r2SCAN meta-GGA run on V3W2Cr4 [P-3m1, No. 164] finished: interband contribution to ε_2 at 3 eV = 25, interband contribution to ε_2 at 5 eV = 16
r2SCAN meta-GGA run on Zr2Cu3 [P4/nmm] finished: interband contribution to ε_2 at 0.5 eV = 41, interband contribution to ε_2 at 0.75 eV = 28, interband contribution to ε_2 at 1 eV = 30, interband contribution to ε_2 at 1.25 eV = 28, interband contribution to ε_2 at 1.5 eV = 27, interband contribution to ε_2 at 2 eV = 24
r2SCAN meta-GGA run on Ca2PdZn6 [P-3m1, No. 164] finished: interband contribution to ε_2 at 3 eV = 5.8, interband contribution to ε_2 at 5 eV = 4.1
r2SCAN meta-GGA run on NbV2Mo2 [R-3m] finished: interband contribution to ε_2 at 0.5 eV = 113, interband contribution to ε_2 at 0.75 eV = 94, interband contribution to ε_2 at 1 eV = 59, interband contribution to ε_2 at 1.25 eV = 39, interband contribution to ε_2 at 1.5 eV = 35, interband contribution to ε_2 at 2 eV = 30
r2SCAN meta-GGA run on Ca2Cu2In [Cmmm, No. 65] finished: interband contribution to ε_2 at 3 eV = 7.0, interband contribution to ε_2 at 5 eV = 3.7
r2SCAN meta-GGA run on PdGeSb [P21/c, No. 14] finished: interband contribution to ε_2 at 3 eV = 24, interband contribution to ε_2 at 5 eV = 7.8
r2SCAN meta-GGA run on PtAg6Au8 [R-3] finished: interband contribution to ε_2 at 0.5 eV = 167, interband contribution to ε_2 at 0.75 eV = 58, interband contribution to ε_2 at 1 eV = 25, interband contribution to ε_2 at 1.25 eV = 13, interband contribution to ε_2 at 1.5 eV = 10, interband contribution to ε_2 at 2 eV = 9.3
r2SCAN meta-GGA run on YRh2Sb2 [P4/nmm, No. 129] finished: interband contribution to ε_2 at 0.5 eV = 51, interband contribution to ε_2 at 0.75 eV = 27, interband contribution to ε_2 at 1 eV = 25, interband contribution to ε_2 at 1.25 eV = 24, interband contribution to ε_2 at 1.5 eV = 18, interband contribution to ε_2 at 2 eV = 12
r2SCAN meta-GGA run on Sc5ZrN6 [C2/m, No. 12] finished: interband contribution to ε_2 at 0.5 eV = 0.67, interband contribution to ε_2 at 0.75 eV = 0.20, interband contribution to ε_2 at 1 eV = 0.10, interband contribution to ε_2 at 1.25 eV = 0.05, interband contribution to ε_2 at 1.5 eV = 0.03, interband contribution to ε_2 at 2 eV = 0.02
r2SCAN meta-GGA run on SrMg2Au3 [Cmcm, No. 63] finished: interband contribution to ε_2 at 0.5 eV = 70, interband contribution to ε_2 at 0.75 eV = 53, interband contribution to ε_2 at 1 eV = 45, interband contribution to ε_2 at 1.25 eV = 26, interband contribution to ε_2 at 1.5 eV = 18, interband contribution to ε_2 at 2 eV = 14
r2SCAN meta-GGA run on Ba3Au3Ga2 [Cmcm] finished: interband contribution to ε_2 at 3 eV = 8.3, interband contribution to ε_2 at 5 eV = 6.4
r2SCAN meta-GGA run on ZrPtZn [Pnma, No. 62] finished: interband contribution to ε_2 at 0.5 eV = 69, interband contribution to ε_2 at 0.75 eV = 65, interband contribution to ε_2 at 1 eV = 47, interband contribution to ε_2 at 1.25 eV = 35, interband contribution to ε_2 at 1.5 eV = 27, interband contribution to ε_2 at 2 eV = 18
r2SCAN meta-GGA run on ErIrGe2 [Immm, No. 71] finished: interband contribution to ε_2 at 0.5 eV = 46, interband contribution to ε_2 at 0.75 eV = 27, interband contribution to ε_2 at 1 eV = 23, interband contribution to ε_2 at 1.25 eV = 19, interband contribution to ε_2 at 1.5 eV = 15, interband contribution to ε_2 at 2 eV = 13
r2SCAN meta-GGA run on RhPt [R-3m, No. 166] finished: interband contribution to ε_2 at 0.5 eV = 168, interband contribution to ε_2 at 0.75 eV = 76, interband contribution to ε_2 at 1 eV = 55, interband contribution to ε_2 at 1.25 eV = 45, interband contribution to ε_2 at 1.5 eV = 40, interband contribution to ε_2 at 2 eV = 23
r2SCAN meta-GGA run on TbNi4Si [Cmmm] finished: interband contribution to ε_2 at 3 eV = 9.2, interband contribution to ε_2 at 5 eV = 6.1
r2SCAN meta-GGA run on Ti3Mn2Co [P4/mmm, No. 123] finished: interband contribution to ε_2 at 3 eV = 25, interband contribution to ε_2 at 5 eV = 11